Computed values

According to harmonic transition-state theory on rev-vdW-DF2, the reaction Al(CH3)3I* → Al(CH3)2I* + CH3* on Al-terminated Al3Ta(110) (remark: this method missed its lab check on barriers; only an estimate, as no saddle converged) has a log10 k_fwd (s⁻¹) at 200 °C of 7.8, a log10 k_fwd (s⁻¹) at 300 °C of 8.7, a log10 k_fwd (s⁻¹) at 400 °C of 9.3 and a log10(k_rev/s⁻¹) at 300 °C, per site at unit coverages of 3.8.
At the harmonic transition-state theory on RPBE//rev-vdW-DF2 level, CH2(a) → CH(a) + H(a) on the Al-terminated (001) face of θ-CuAl2 (remark: the surface itself rearranges) shows a log10 k_fwd (s⁻¹) at 200 °C of -0.2, a log10 k_fwd (s⁻¹) at 300 °C of 2.2, a log10 k_fwd (s⁻¹) at 400 °C of 3.9 and a log10(k_rev/s⁻¹) at 300 °C, per site at unit coverages of 4.5.
According to rev-vdW-DF2 on r2SCAN+rVV10 geometries, the reaction Ta-O + NH3 → Ta-NH2 + H-O of one molecule with one Ta-O bond in Ta2O5 in non-crystalline form (one bond chosen as representative, 2.13 Å long, coordination 6 O at the attacked Ta and 3 Ta at the leaving O, angles to the bond at that O 98° and 147°) (remark: barely checked against measurements; a learned potential made the glass; probably about 0.2 eV too low, to judge by coupled cluster on molecules; the search is unsure in glasses with a metal; the attacked bond doesn't fully break) has an energy of the transition state with respect to the separated reactants (free molecule and glass) of 1.74 eV and an E_a (from the molecule's lowest state next to the bond) of 1.38 eV.
According to optB88-vdW//r2SCAN+rVV10, the reaction Hf(NEtMe)4 → C12H31HfN4* + H* (by C-H scission; Hf(NEtMe)4 = tetrakis(ethylmethylamido)hafnium) at a full inhibitor layer of butanethiol (bound by BuSH → C4H9* + S* + ½ H2; 2.7 per nm²) on bare W(110) surface (supercell area of 1.48 nm²) (remark: not checked against measurements; the inhibitors move aside, over an unknown barrier) has a transition-state energy referenced to the reactants at infinite separation of -0.29 eV and an increase in TS energy caused by the inhibitor, relative to the uninhibited surface, each at its best site of 2.43 eV.
At the TASK level, ThCr2Si2-type ScCo2Si2 (remark: not checked against measurements) shows an areal ballistic conductance for transport normal to the (001) plane of 0.626 ×10¹⁵ S/m², an areal ballistic conductance for transport normal to the (100) plane of 0.460 ×10¹⁵ S/m², an areal ballistic conductance for transport normal to the (110) plane of 0.448 ×10¹⁵ S/m², an areal ballistic conductance for transport normal to the (101) plane of 0.483 ×10¹⁵ S/m², an areal ballistic conductance for transport normal to the (111) plane of 0.471 ×10¹⁵ S/m² and an average Sharvin conductance per unit area over all plane orientations of 0.520 ×10¹⁵ S/m².
At the B2GP-PLYP-D3(BJ)//ωB97X-D3(BJ) level, the vapor-phase elimination of atomic H from GaH2Br to give GaHBr (remark: not checked against measurements) shows a BDE(0 K) of 3.21 eV.
According to optB88-vdW//rev-vdW-DF2, CH3NH2(ads) on NiSi(111) with Ni/Si termination (remark: the same calculation in rev-vdW-DF2 missed its lab check on binding energies) has an adsorption free energy in the harmonic approximation at 200 °C and 10 Pa of -0.17 eV, an adsorption free energy in the harmonic approximation at 300 °C and 10 Pa of 0.07 eV and an adsorption free energy in the harmonic approximation at 400 °C and 10 Pa of 0.32 eV.
At the PBE0-D3(BJ) level, gaseous PMe2Et shows a shortest center-to-ligand P-C distance of 1.840 Å, a r_max(P–C), central atom to ligand of 1.847 Å, an intrinsic atomic orbital charge on the central P of 0.56 e and a Q_Bader of the central P of 1.53 e.
According to ωB97M(2) with measured sublimation enthalpies and rev-vdW-DF2's formation energy of the solid, the reaction Pt(CH3)3Cp(g) + 2 SiH3Cl(g) → PtSi(s) + CpH(g) + SiCl2(g) + 3/2 C2H4(g) + 4 H2(g) (remark: the same calculation in ωB97M-V missed its lab check) has a reaction enthalpy at 298 K of 0.03 eV.
At the r2SCAN+rVV10 level, B1 MgO ((001)-oriented film under +2% biaxial strain, space group I4/mmm, pseudocubic setting with a ≤ b) (remark: this method missed its lab check; r2SCAN+rVV10 missed a lab check of how strain shifts anatase's soft mode) shows a soft-mode frequency (E ∥ a) of 348 cm^-1, a frequency of the soft mode polarized along b of 348 cm^-1, a soft-mode frequency ω_s in the c direction of 457 cm^-1, a soft-mode fraction of the ionic dielectric constant along a of 1, a b-axis soft-mode contribution normalized to the b-axis ionic dielectric constant of 1 and a proportion of the ionic dielectric response along c arising from the soft phonon of 1.
According to ωB97X-D3(BJ), gaseous OsOCl4⁻ (doublet, anion of: tetrachlorooxoosmium) has a zero-point energy of 0.228 eV, a lowest vibrational frequency in the harmonic approximation of 81 cm^-1 and a max. harmonic vib. freq. of 1057 cm^-1.
At the r2SCAN + transition-state theory with a kT/h prefactor level, oxygen vacancy near the a-HfO2/a-Al2O3 interface (0.1 Å into the amorphous Al2O3 from interface 1, total charge +2, reaction: H in the O vacancy + H on a nearby anion → the vacancy + H2) (remark: one path at one site in one model; not checked against measurements) shows a log10 of the zero-point-energy-corrected forward reaction frequency in Hz (s⁻¹) at 125 °C of 10.7, a log10 of the zero-point-energy-corrected forward reaction frequency in Hz (s⁻¹) at 400 °C of 11.9, a log10(k_rev/s⁻¹) with zero-point energy correction at 125 °C of -3.3 and a log10(k_rev/s⁻¹) with zero-point energy correction at 400 °C of 3.6.
According to PBE0-D3(BJ)//ωB97X-D3(BJ), gaseous IrHF⁺ (triplet, cation of: fluorohydridoiridium) (remark: the singlet is spin-contaminated, so the true gap is probably about twice this) has an E_el(S = 0) − E_el(S = 1) of 0.32 eV.
At the ωB97M(2)//PBE0-D3(BJ) level, the gas-phase reaction V(OiPr)4 → V(OiPr)3 + OiPr (remark: not checked against measurements) shows a reaction enthalpy for bond cleavage at 298 K of 374.5 kJ mol⁻¹.
According to rev-vdW-DF2//r2SCAN+rVV10, the reaction Ta(NMe2)5 → C10H29N5Ta* + H* (by C-H scission; Ta(NMe2)5 = pentakis(dimethylamido)tantalum) at a full inhibitor layer of (dimethylamino)trimethylsilane (bound by SiMe3(NMe2) → SiC5H14N* + ½ H2; 1.9 per nm²) on bare Ru(0001) surface (supercell area of 1.57 nm²) (remark: not checked against measurements; the inhibitors move aside, over an unknown barrier) has a reaction energy to the adsorbed products, relative to the separated reactants of 0.39 eV.
According to DFT (r2SCAN), a Zn atom (bonded to 4 O; 2.81 Å from the defect) at interstitial H (charge -1; as a hydroxyl; nearest metals In at 2.5 Å, Zn at 2.6 Å, In at 2.6 Å, Ga at 2.8 Å and Zn at 2.8 Å) in melt-quenched amorphous InGaZnO4 (quench rate 3 K/ps) (remark: not checked against measurements; a learned potential made the glass; it may ionize in a larger cell; metals trap two of the electrons, and in HSE06 such forms are almost never as stable as charge +1; without the cell's charged background, about 0.2 eV higher per unit of positive charge; with the core hole its sign may differ) has an initial-state Zn 1s core-level binding energy shift relative to the Zn average in the defect-free film of 0.42 eV and a Zn 1s binding energy shift without final-state effects, relative to the same atom in the absence of the defect of 0.12 eV.